Calculations on Ge on Sb's site in AlSb (F-43m) (charge -1) with DFT (r2SCAN) yield a distance from Ge to Al (the 4 nearest Al) of 2.47 Å and a stretching force constant between Ge and Al (the 4 nearest Al) of 6.0 eV/Å².